{"formula": "(101̄0)-oriented YPtSn surface", "sg": "P6̄2m, no. 189", "case": "slab thickness = 19.3 Å", "xc": "r2SCAN+SOC", "average DOS within approximately ±0.2 eV of the Fermi level [states/eV per atom]": 0.409}
{"formula": "(110)-oriented ZrTi₂Nb₂N₅ surface", "sg": "I4mm, no. 107", "case": "slab thickness = 8.7 Å", "xc": "DFT (r2SCAN)", "average DOS within approximately ±0.2 eV of the Fermi level [states/eV per atom]": 0.396}
{"formula": "NiAu2Zn2", "sg": "C2/m", "xc": "DFT-LDA", "average DOS within approximately ±0.2 eV of the Fermi level [states/eV per atom]": 0.430}
{"formula": "(100)-oriented SrAg₂GaSi surface", "sg": "I4mm, no. 107", "case": "slab thickness = 4.4 Å", "xc": "vdW-DF2", "remark": "doubtful", "average DOS within approximately ±0.2 eV of the Fermi level [states/eV per atom]": 0.455}
{"formula": "(001)-oriented Ca₃Ga₄Si₂ surface", "sg": "C2/m, no. 12", "case": "slab thickness = 16.5 Å", "xc": "DFT-LDA", "average DOS within approximately ±0.2 eV of the Fermi level [states/eV per atom]": 0.288}
{"formula": "MnAl", "sg": "I41/amd", "case": "(101) surface, 13.2 Å film", "xc": "DFT (r2SCAN)", "average DOS within approximately ±0.2 eV of the Fermi level [states/eV per atom]": 0.470, "spin polarization P close to the Fermi level [%]": -23.96, "largest atomic spin magnetic moment [Bohr magnetons]": 3.803}
{"formula": "(010)-oriented V₃Cu surface", "sg": "Cmmm, no. 65", "case": "slab thickness = 5.8 Å", "xc": "DFT (r2SCAN)", "average DOS within approximately ±0.2 eV of the Fermi level [states/eV per atom]": 1.008}
{"formula": "(111)-oriented L12 DyAl₃ surface", "case": "slab thickness = 9.7 Å", "xc": "DFT (PBEsol)", "average DOS within approximately ±0.2 eV of the Fermi level [states/eV per atom]": 2.020, "spin polarization P close to the Fermi level [%]": -71.44, "largest atomic spin magnetic moment [Bohr magnetons]": 4.779}